Calculated properties

HfTa3C4 in Pm-3m, neutral Hf-on-Ta antisite, 32-atom cell
functional: r2SCAN meta-GGA
mean outward relaxation of the nearest neighbours around the defect: 0.023 angstrom
largest displacement magnitude among host-lattice atoms: 0.025 angstrom

Bi4SeTe5, neutral Te vacancy (site 2 of 3) in a sheet, 20-atom cell, from the pure elements
functional: DFT (PBE)
remark: doubtful: it includes the strain energy of another functional's geometry
formation energy E_f: 1.2 eV

B20 CoSi, point defect Zn_Co, on 1 of 16 sublattice sites
functional: revPBE
computed highest occupied to lowest unoccupied eigenvalue gap: 0.000 eV

ordered PbS0.5Se0.5 in No. 156
functional: DFT (PBEsol)
electron effective mass: 0.27 m₀